Calculated properties

According to DFT (r2SCAN), AuAsF₇ (Imma, no. 74) has a ⟨μ_spin(Au)⟩ including induced moments of 1 μB. According to r2SCAN+U, NpMnBaO₅ (C2/c, no. 15) has a dNN(Mn–O) of 2.02 Å, a dNN(Np–O) of 2.03 Å and a dNN(Ba–O) of 2.64 Å.